* Nb in place of one Si atom 1.5 Å below the Si-terminated IrSi(011) surface, axes b < a < c: BEEF-vdW on rescaled rev-vdW-DF2 geometries (remark: the same calculation in rev-vdW-DF2 missed its lab check on pure metals; a whole plane shifted sideways, so it may depend on the slab's size) substitutional energy of Nb at the Si site (μ_Nb and μ_Si from the pure solids) 1.30 eV